Calculated properties

DFT-r2SCAN gives an In atom (bonded to 5 O; 2.60 Å from the defect) at interstitial H (charge -1; as a hydroxyl; nearest metals Ga at 2.5 Å, In at 2.6 Å, Zn at 2.8 Å, In at 3.0 Å and In at 3.1 Å) in amorphous InGaZnO4 with a low mass density of 5.24 g cm⁻³ (remark: not checked against measurements; a learned potential made the glass; metals trap two of the electrons, and in HSE06 such forms are almost never as stable as charge +1; without the cell's charged background, about 0.2 eV higher per unit of positive charge; with the core hole its sign may differ) an In 1s binding energy shift without final-state effects, relative to the In average in the defect-free film of -0.22 eV and an initial-state In 1s core-level binding energy shift relative to the same atom in the defect-free structure of 0.06 eV.